Calculated properties

## BaAg₂Zn (P4mm, No. 99)
DFT (r2SCAN) results
magnetic moment: 0.00 μB/atom

## K₂Hf₃Se₃S₃ (Cm, No. 8), wavelength: 633, thickness: 10
r2SCAN+rVV10 results
yellowness b*: -18
chroma C*: 19
share of sunlight that a flat surface absorbs: 66 %
share of daylight that a film 10 nm thick passes: 82 %
width of the hyperbolic range of photon energy: 1.10 eV

## zinc chromate (Cmcm, No. 63)
an optimally tuned hybrid (PBE-based, with a spin-orbit correction) results
calculated excess of the least direct gap over the band gap, by the optimally tuned hybrid: 0.00 eV

## Ag2Bi2SeS3 (Imm2)
HSE06 with spin-orbit coupling results
spin splitting at the conduction edge in HSE06: 101 meV
band gap with spin-orbit coupling in HSE06: 0.06 eV
spin splitting at the valence edge in HSE06: 30 meV
excess of the least direct gap over the band gap with spin-orbit coupling in HSE06: 0.03 eV
valley splitting of the valence edge in HSE06: 0.000 meV

## Na2GeS3 (Pnma)
DFT (r2SCAN) results
magnetic moment: 0.00 μB/atom

## Ni3CdN (Pm-3m)
DFT (PBEsol) results
logarithmic mean energy of the phonons that couple: 10.1 meV
London penetration depth without defects: 83 nm
coherence length without defects: 29 nm
spread of the superconducting gap over the Fermi surface: 120 %
product of λ and the phonons' mean square energy: 406 meV²

## LiY₂Si₂ (P4/mbm, No. 127)
DFT (r2SCAN) results
volume: 21.6 Å³/atom

## Li₂ThP₂ (P3̄m1, No. 164)
r2SCAN+rVV10 results
volume: 20.6 Å³/atom

## Th₃RuAl₃Si₂ (P6̄2m, No. 189)
DFT (r2SCAN) results
resistivity at 300 K: 62.7 μΩ cm

## Li₂Si₆O₁₃ (Cc, No. 9)
DFT (r2SCAN) results
electronic permittivity: 2.21

## Cs₂PtAu (P3̄m1, No. 164)
r2SCAN+rVV10, for the best-conducting or the mean polarisation results
photon energy at which transitions between bands give an ε2 of 1 for the best-conducting or the mean polarisation: 0.98 eV
energy of the lowest plasmon for the best-conducting or the mean polarisation: 4.59 eV

## NaTlS (P4/nmm, No. 129)
hybrid DFT (HSE06) results
calculated least direct gap: 1.95 eV
density: 5.56 g/cm³

## TaPd (P4/nmm, No. 129)
DFT (r2SCAN) results
spin polarisation of the current, negative for the minority spin: 0.0 %
lowest plasma frequency of any direction: 3.73 eV
highest plasma frequency of any direction: 5.44 eV
resistivity times mean free path: 12.1 10⁻¹⁶ Ω m²
resistivity times mean free path, along the best axis: 10.0 10⁻¹⁶ Ω m²
resistivity times mean free path, along the worst axis: 20.6 10⁻¹⁶ Ω m²

## SrYPd₄Ga₂ (P6̄m2, No. 187)
DFT (PBEsol) results
magnetic moment: 0.00 μB/atom

## Li₂Ca₃Ge₂Te₆ (R3̄m, No. 166)
r2SCAN+rVV10 results
formation energy: -1.11 eV/atom

## WS4 (C2)
an optimally tuned hybrid with spin-orbit coupling results
calculated band gap: 1.86 eV